Calculated properties

PBE0-D3(BJ)//ωB97X-D3(BJ) run on the gas-phase ion-pair formation e⁻ + HtBu-amd → tBu-amd⁺ (rearranged) + H⁻ + e⁻, parent molecule: N,N'-di-tert-butylacetamidine (remark: not checked against measurements) finished: thermochemical threshold at 0 K = 8.66 eV